crystal  system  functional  remark  result
slab model of the orthorhombic Pca21 ZrO2 (011) surface (free-standing, 7 cation layers)  polar axis c, bare  r2SCAN+rVV10  not checked against measurements; it may have no barrier to the lower form; only metastable  mean bond length in cation layer 1 (counted from the polarization's positive face) 2.086 Å; mean bond length in cation layer 2 (counted from the polarization's positive face) 2.153 Å; mean bond length in cation layer 3 (counted from the polarization's positive face) 2.119 Å; mean bond length in cation layer 4 (counted from the polarization's positive face) 2.133 Å; mean bond length in cation layer 5 (counted from the polarization's positive face) 2.132 Å; mean bond length in cation layer 6 (counted from the polarization's positive face) 2.138 Å
slab model of the tetragonal HfO2 (101) surface (P42/nmc, free-standing, 5 cation layers)  indexed on a 3.6 × 3.6 × 5.2 Å cell, with 3 NH3 taken up on each face per 45 Å² cell  r2SCAN+rVV10  not checked against measurements; it may have no barrier to the lower form; only metastable  mean bond length in cation layer 1 (counted from the surface, mean of both faces) 2.131 Å; mean bond length in cation layer 2 (counted from the surface, mean of both faces) 2.120 Å; mean bond length in cation layer 3 (counted from the surface, mean of both faces) 2.135 Å
a free-standing (111) film of 2 cation layers cut from monoclinic (P21/c) Hf0.5Zr0.5O2  Hf and Zr in alternate planes, with 4 × (O replaced by 2 F) on each face per 49 Å² cell  r2SCAN+rVV10  not checked against measurements; it may have no barrier to the lower form; only metastable  mean bond length in cation layer 1 (counted from the face with the higher vacuum level) 2.082 Å; mean bond length in cation layer 2 (counted from the face with the higher vacuum level) 2.082 Å